DFT results

When one tungsten adatom on a 1×1 commensurate silver overlayer two atomic layers thick on Mo(110) is calculated with r2SCAN+rVV10 (remark: not checked against measurements; a lower route may have been missed; the adatom is metastable, as it's lower once it enters or rearranges the surface; it may sink or react before it hops; probably depends on the cell's size; the added element's arrangement is assumed), the surface migration energy by the hopping mechanism, easiest direction is 0.316 eV and the hopping diffusion barrier along the second easiest direction is 0.332 eV.
When a vacant boron site adjacent to a hydrogen interstitial in boron nitride in F-43m (charge +1, spin 3/2, about C3v symmetry, nucleus: N with 1 H at 1.03 Å and 3 B at 1.56 Å, 2.78 Å from the atom with the most spin) is calculated with r2SCAN on HSE06 geometries (remark: a state with opposed spins is lower; not HSE06's ground state; in a test radical the isotropic part was over 25% off the all-electron value), the ¹⁴N isotropic hyperfine coupling constant is 0.65 MHz and the ¹⁴N dipolar HFCC A_dip (A∥ = A_iso + 2A_dip) is 1.16 MHz.
When a substitutional tin impurity at the zirconium site in baddeleyite (zirconium oxide) (zero net charge) is calculated with HSE06 hybrid DFT, the Sn–O stretching force constant for the 6th nearest O atom is 0.6 eV/Å² and the Sn–O stretching force constant for the 7th nearest O atom is -2.4 eV/Å².
We ran r2SCAN meta-GGA on an O atom (bonded to 2 Ga and 2 Zn; 3.00 Å from the defect) at an O vacancy holding one H (charge +1; as H on metal; the missing O was bonded to 1 Ga and 2 Zn; nearest metals Zn at 2.0 Å, Ga at 2.1 Å, Zn at 2.3 Å, Ga at 2.9 Å and Ga at 3.2 Å) in non-crystalline Ga-Zn oxide of metal composition Ga:Zn = 1:1 (remark: such values missed their lab check; a learned potential made the glass) and found that its ¹⁷O C_Q is -3.81 MHz and its EFG asymmetry parameter η is 0.18.
We ran ωB97X-D3(BJ) on the TS for the homogeneous vapor-phase exchange of ligands that converts TaBr5 and SiH(CH3)3 into TaHBr4 and SiBr(CH3)3 (singlet pathway) and found that its magnitude of ν_imag is 143 cm-1, its Ta–Si distance for the extra bond between the two reactants is 3.35 Å, its Mayer bond order (MBO) of the additional Ta–Si bond linking the reactants is 0.15 and its net charge of the first reactant fragment from Hirshfeld population analysis is -0.08 e.
We ran ωB97X-D3(BJ) on the gas-phase silylation Pt(CH3)3Cp + SiH4 → Pt(SiH3)(CH3)2Cp + CH4 and found that its length of the newly formed Pt–Si bond in the first product is 2.28 Å, its Pt–Si Mayer bond order in the first product (new bond) is 0.97, its net atomic charge of Pt in the first product by Hirshfeld partitioning is 0.40 e, its newly formed H–C bond distance in product 2 is 1.10 Å and its H-C Mayer BO (bond formed, product 2) is 1.00.
When an ordered monolayer of the thiol C11H24S (R-SH → RS* + ½ H2, R = undecyl) on bare Al(111) substrate (4.15 molecules per square nanometre, with 2 in the computational cell) is calculated with rev-vdW-DF2 (remark: not checked against measurements), the substrate workfunction (WF) before SAM deposition is 4.23 eV.
When a substitutional calcium impurity at the aluminum site adjacent to a vacant aluminum site in theta-aluminium oxide in C2/m (at the lowest point of the migration energy curve) is calculated with r2SCAN meta-GGA (remark: depends on the cell's size; a rival form or path lies close; not checked against measurements), the lowest principal value of the elastic dipole tensor for q = -4, E_F = E_VBM (positive = expansive) is -3.0 eV, the intermediate principal value of the elastic dipole tensor (positive = expansive) for charge state -4, Fermi level at the VBM is 18.0 eV and the P_1 in the -4 charge state for E_F = E_v (elastic dipole principal values ordered P_1 ≥ P_2 ≥ P_3, positive for dilatation of the crystal) is 35.3 eV.